DFT results

With PBEsol, we obtain for perovskite NaTaO3 ((110) film at +2% biaxial strain, space group Pna21, pseudocubic axes a ≤ b) (remark: the same calculation in r2SCAN+rVV10 missed its lab check; functionals disagree on how polar it is; the cell is polar, so this may be a frozen ferroelectric's response; r2SCAN+rVV10 missed a lab check of how strain shifts anatase's soft mode; the soft mode is very sensitive to the pseudopotentials) a soft phonon frequency for polarization along a of 79 1/cm, a b-axis soft-mode frequency of 79 1/cm, a soft TO mode frequency for E ∥ c of 69 1/cm, a proportion of the ionic dielectric response along a arising from the soft phonon of 0.54, a relative contribution of the soft mode to the lattice dielectric constant along b of 0.54 and a relative contribution of the soft mode to the lattice dielectric constant along c of 0.57.
With PBEsol, we obtain for anatase-structured TiO$_2$–HfO$_2$ ordered as a (100) superlattice (3/1 cation-layer sequence, vanishing stress, P21/m, ideal anatase a, b, c) (remark: the same calculation in r2SCAN+rVV10 missed its lab check) a soft phonon frequency for polarization along a of 99 1/cm, a b-axis soft-mode frequency of 40 1/cm, a soft TO mode frequency for E ∥ c of 285 1/cm, a proportion of the ionic dielectric response along a arising from the soft phonon of 0.63, a relative contribution of the soft mode to the lattice dielectric constant along b of 0.18 and a relative contribution of the soft mode to the lattice dielectric constant along c of 0.50.
Calculations on a rutile-based superlattice of TiO$_2$ and GeO$_2$ layered parallel to the (101) plane (fully relaxed P21/c cell, 2/2 cation-plane repeat, ideal rutile coordinate system) with r2SCAN+rVV10 (remark: this method missed its lab check; undoped rutile TiO2 comes out much too soft) yield a soft phonon frequency for polarization along a of 267 1/cm, a b-axis soft-mode frequency of 150 1/cm, a soft TO mode frequency for E ∥ c of 403 1/cm, a proportion of the ionic dielectric response along a arising from the soft phonon of 0.23, a relative contribution of the soft mode to the lattice dielectric constant along b of 0.19 and a relative contribution of the soft mode to the lattice dielectric constant along c of 0.64.
Calculations on perovskite BaTiO3 with 4 K for Ba and 4 Ta for Ti in 8 formula units (one quasi-random cell, stress-free, space group Cc, pseudocubic axes a ≤ b ≤ c) with LDA (remark: the same calculation in r2SCAN+rVV10 missed its lab check; the cell is polar, so this may be a frozen ferroelectric's response) yield a soft phonon frequency for polarization along a of 76 1/cm, a b-axis soft-mode frequency of 139 1/cm, a soft TO mode frequency for E ∥ c of 139 1/cm, a proportion of the ionic dielectric response along a arising from the soft phonon of 0.12, a relative contribution of the soft mode to the lattice dielectric constant along b of 0.10 and a relative contribution of the soft mode to the lattice dielectric constant along c of 0.10.
With r2SCAN+rVV10, we obtain for perovskite-type PbTiO$_3$ (epitaxial (110) film, +2% in-plane biaxial strain, P1 symmetry, axes a$_{pc}$ ≤ b$_{pc}$) (remark: this method missed its lab check; the cell is polar, so this may be a frozen ferroelectric's response; r2SCAN+rVV10 missed a lab check of how strain shifts anatase's soft mode) a soft phonon frequency for polarization along a of 85 1/cm, a b-axis soft-mode frequency of 63 1/cm, a soft TO mode frequency for E ∥ c of 63 1/cm, a proportion of the ionic dielectric response along a arising from the soft phonon of 0.59, a relative contribution of the soft mode to the lattice dielectric constant along b of 0.59 and a relative contribution of the soft mode to the lattice dielectric constant along c of 0.85.
With PBEsol, we obtain for a perovskite BaTiO$_3$ supercell of 8 formula units with 1 Ba replaced by La and another 1 by Na (lowest-energy configuration found, zero stress, space group Cm, pseudocubic axes with a ≤ b ≤ c) (remark: the same calculation in r2SCAN+rVV10 missed its lab check; the cell is polar, so this may be a frozen ferroelectric's response) a soft phonon frequency for polarization along a of 75 1/cm, a b-axis soft-mode frequency of 79 1/cm, a soft TO mode frequency for E ∥ c of 79 1/cm, a proportion of the ionic dielectric response along a arising from the soft phonon of 0.16, a relative contribution of the soft mode to the lattice dielectric constant along b of 0.16 and a relative contribution of the soft mode to the lattice dielectric constant along c of 0.16.
Calculations on perovskite BaZrO3 with 1 Al for Zr and 1 interstitial H in 8 formula units (lowest arrangement found, stress-free, space group P1, pseudocubic axes a ≤ b ≤ c) with PBEsol (remark: the same calculation in r2SCAN+rVV10 missed its lab check; functionals disagree on whether it's polar; the cell is polar, so this may be a frozen ferroelectric's response) yield a soft phonon frequency for polarization along a of 111 1/cm, a b-axis soft-mode frequency of 119 1/cm, a soft TO mode frequency for E ∥ c of 108 1/cm, a proportion of the ionic dielectric response along a arising from the soft phonon of 0.11, a relative contribution of the soft mode to the lattice dielectric constant along b of 0.18 and a relative contribution of the soft mode to the lattice dielectric constant along c of 0.33.
With PBEsol, we obtain for rutile TiO2 with 4 Sb for Ti and 1 Ti vacancy in 16 formula units (lowest arrangement found, stress-free, space group C2/m, the ideal rutile cell's axes a ≤ b) (remark: the same calculation in r2SCAN+rVV10 missed its lab check; the rutile cell can't hold a distortion that may lower it; undoped rutile TiO2 comes out much too soft) a soft phonon frequency for polarization along a of 30 1/cm, a b-axis soft-mode frequency of 30 1/cm, a soft TO mode frequency for E ∥ c of 109 1/cm, a proportion of the ionic dielectric response along a arising from the soft phonon of 0.86, a relative contribution of the soft mode to the lattice dielectric constant along b of 0.86 and a relative contribution of the soft mode to the lattice dielectric constant along c of 0.39.